DFT results

compound & case & method & remark & Zr 3d5/2 binding energy shift referenced to Zr bonded to 4 N in gas-phase tetrakis(dimethylamido)zirconium [eV] & final-state (screening) part of the Zr 3d5/2 shift (relative to Zr bonded to 4 N in gaseous Zr(NMe2)4) [eV] \\
\hline
pristine GaAs(110) & Zr atom (bonded to 4 N, and to As of the surface) of intact adsorbed Zr(NMe2)4, surface coverage 0.74 nm⁻² & r²SCAN ΔSCF on r²SCAN+rVV10 geometries & not checked against measurements; less sure, as electrons probably drifted into a level that the hole pulls down; less sure for a transition metal in a compound & 0.70 & -1.64 \\